Computed values

Within PBEsol, neutral Th on the Ru site (ThRu) in ThRu₂ (I4₁/amd) (under +1% of biaxial strain in the (001) plane, 24-atom cell) (remark: doubtful: the result may have an error that comes from the set-up or the analysis) is found to have an average outward displacement of the defect's nearest neighbors of 0.005 Å.
A neutral O vacancy (VO) in MgO (54-atom cell) was studied in PBE, where its average outward displacement of the defect's nearest neighbors equals 0.012 Å and its largest atomic shift in the host crystal equals 0.012 Å.
A neutral Ag vacancy (VAg) (site 1 of 4) in Ag₂BiO₃ (Pc) (24-atom cell) was studied in PBEsol, where its average outward displacement of the defect's nearest neighbors equals 0.191 Å and its largest atomic shift in the host crystal equals 0.317 Å.
Within r2SCAN+D3(BJ), a neutral Se vacancy (site 3 of 3) in HfSnSSe3 (P3m1) (24-atom cell) is found to have an average outward displacement of the defect's nearest neighbors of 0.064 Å and a largest atomic shift in the host crystal of 0.064 Å.
A neutral Sn vacancy in SnSiO4 (I41/amd) (36-atom cell) was studied in PBE, where its average outward displacement of the defect's nearest neighbors equals 0.117 Å and its largest atomic shift in the host crystal equals 0.159 Å.
A neutral Mg vacancy (VMg) in ordered LaMg₀.₇₅Zn₀.₂₅ (Im3̄m) (32-atom cell) was studied in r2SCAN, where its average outward displacement of the defect's nearest neighbors equals -0.090 Å and its largest atomic shift in the host crystal equals 0.103 Å.
A neutral Te vacancy (VTe) in PbSnSTe (R3m) (28-atom cell) was studied in r2SCAN, where its average outward displacement of the defect's nearest neighbors equals -0.173 Å and its largest atomic shift in the host crystal equals 0.726 Å.
A neutral N vacancy (next to 4 Ga) in Ga3AlN2P2 (P3m1) (32-atom cell) was studied in PBEsol, where its average outward displacement of the defect's nearest neighbors equals -0.104 Å and its largest atomic shift in the host crystal equals 0.616 Å.
Within PBE, a neutral Ga-on-Sb antisite (site 5 of 5) in InGa4Sb5 (Cm) (30-atom cell) is found to have an average outward displacement of the defect's nearest neighbors of -0.189 Å and a largest atomic shift in the host crystal of 0.240 Å.
A neutral Sn vacancy (VSn) in SnCSi₆ (R3m) (32-atom cell) was studied in PBE, where its average outward displacement of the defect's nearest neighbors equals -0.228 Å and its largest atomic shift in the host crystal equals 0.446 Å.
Within PBEsol, a neutral O vacancy (VO) (10-fold site) in NbZrO₄ (P4̄m2) (24-atom cell) is found to have an average outward displacement of the defect's nearest neighbors of -0.070 Å and a largest atomic shift in the host crystal of 0.209 Å.
A neutral In vacancy (VIn) in InAs (32-atom cell) was studied in PBE, where its average outward displacement of the defect's nearest neighbors equals -0.296 Å and its largest atomic shift in the host crystal equals 0.296 Å.
Neutral Al on the Sb site (AlSb) in In₂Al₂As₃Sb (R3m) (32-atom cell) was studied in PBEsol, where its average outward displacement of the defect's nearest neighbors equals -0.106 Å and its largest atomic shift in the host crystal equals 0.211 Å.
A neutral O vacancy in BiRuO3 (R3c) (30-atom cell) was studied in PBEsol, where its average outward displacement of the defect's nearest neighbors equals -0.180 Å and its largest atomic shift in the host crystal equals 0.460 Å.
Within PBEsol, a neutral Al vacancy (VAl) in InGaAlAs₃ (P3m1) (24-atom cell) is found to have an average outward displacement of the defect's nearest neighbors of -0.218 Å and a largest atomic shift in the host crystal of 0.343 Å.
A neutral N vacancy (VN) (next to 2 Al, 1 Ga and 3 Y) in Y₃In₂Al₂GaN₈ (Cm) (32-atom cell) was studied in PBEsol, where its average outward displacement of the defect's nearest neighbors equals 0.030 Å and its largest atomic shift in the host crystal equals 0.353 Å.